- HfCdTl<sub>2</sub>Se<sub>4</sub> in I-42m: DFT-PBEsol magnetic moment 0.00 μB per atom
- Tl2HgTiTe4 in I-42m: r²SCAN+rVV10 bulk modulus 28 GPa
- RhBiTe in P2<sub>1</sub>3: r²SCAN+rVV10 density 10.45 g/cm³, energy above competing phases -82 meV/atom, cohesive energy 4.06 eV/atom; vs experiment: RhBiTe (pyrite type): density 10.61 g/cm³ (298 K, X-ray density)
- CsSrBr3 in Pnma, compare: mixture: PBE against the same mixture energy in PBE above the mixture of its competing phases -27 meV per atom
- Fe3Co4S in Im-3m: DFT-PBE volume 11.6 Å³ per atom
- α-PbO2-type GeO<sub>2</sub>: DFT (r2SCAN) formation energy -1.78 eV per atom; vs experiment: GeO2 (phase not stated): formation enthalpy -128.6 kcal/mol (298 K)
- Os<sub>2</sub>MgP<sub>2</sub> in I4/mmm: DFT (r2SCAN) volume 14.9 Å³ per atom
- LiNaSiF<sub>6</sub> in P312: an optimally tuned hybrid calculated band gap 14.22 eV
- PtRaO<sub>3</sub> in P6<sub>3</sub>mc: the learned potential PET-MAD height above the crystal of the lowest other structure found, in a learned potential at its own relaxed structures 0.0 meV per atom
- WVO<sub>4</sub> in Cmmm: r²SCAN+U density 7.57 g/cm³, energy above competing phases -20 meV/atom
- Mn<sub>6</sub>TiGe<sub>6</sub> in P-62m: DFT (r2SCAN) magnetic moment 1.55 μB per atom
- Pd<sub>3</sub>TeO<sub>6</sub> in R-3m: HSE06+D3 volume 13.4 Å³ per atom